When Al<sub>2</sub>AgTa (space group P4/mmm) is calculated with PBEsol, the ρλ perpendicular to the c-axis is 16.35 10⁻¹⁶ Ω m², the ρ × λ parallel to the c axis is 18.72 10⁻¹⁶ Ω m², the Poisson's ratio from the Hill-averaged bulk and shear moduli is 0.330, the longitudinal sound velocity v<sub>l</sub> (polycrystalline) is 4.810 km s⁻¹, the transverse wave speed c<sub>T</sub> in a polycrystalline solid is 2.425 km s⁻¹ and the Debye temperature Θ<sub>D</sub> from the average sound velocity is 320.3 K.
When SnCu<sub>3</sub> (space group I4/mmm) is calculated with PBEsol, the ρλ perpendicular to the c-axis is 8.931 10⁻¹⁶ Ω m².
When Ta (space group Im-3m) (-1.2% uniaxial strain along [111]) is calculated with MS-PBEl, the ρλ perpendicular to the c-axis is 4.103 10⁻¹⁶ Ω m², the ρ × λ parallel to the c axis is 4.155 10⁻¹⁶ Ω m², the strain energy is 1.166 meV atom⁻¹ and the uniaxial stress (tension positive) is -1.888 GPa.
We ran PBEsol on SrLaAg2Si2 (space group P-3m1) and found that its ρλ perpendicular to the c-axis is 17.79 10⁻¹⁶ Ω m², its ρ × λ parallel to the c axis is 180.2 10⁻¹⁶ Ω m², its Poisson's ratio from the Hill-averaged bulk and shear moduli is 0.290, its longitudinal sound velocity v<sub>l</sub> (polycrystalline) is 4.340 km s⁻¹, its transverse wave speed c<sub>T</sub> in a polycrystalline solid is 2.360 km s⁻¹ and its Debye temperature Θ<sub>D</sub> from the average sound velocity is 273.6 K.
We ran r2SCAN on Ag<sub>2</sub>CuZr (space group I-4m2) (lattice parameters set to ZrAuAg<sub>2</sub> values) and found that its ρλ perpendicular to the c-axis is 10.64 10⁻¹⁶ Ω m² and its ρ × λ parallel to the c axis is 17.96 10⁻¹⁶ Ω m².
When TiCoAl (space group I4mm) (-1.5% uniaxial strain along [001]) is calculated with AM05, the ρλ perpendicular to the c-axis is 11.13 10⁻¹⁶ Ω m², the ρ × λ parallel to the c axis is 13.06 10⁻¹⁶ Ω m², the strain energy is 1.163 meV atom⁻¹ and the uniaxial stress (tension positive) is -1.480 GPa.
We ran r2SCAN on AuMoZrHf (space group P4mm) (lattice parameters set to HfZrMoRh values) and found that its ρλ perpendicular to the c-axis is 10.68 10⁻¹⁶ Ω m² and its ρ × λ parallel to the c axis is 9.259 10⁻¹⁶ Ω m².
We ran r2SCAN on IrCaAs (space group P-6m2) and found that its ρλ perpendicular to the c-axis is 7.934 10⁻¹⁶ Ω m² and its ρ × λ parallel to the c axis is 31.36 10⁻¹⁶ Ω m².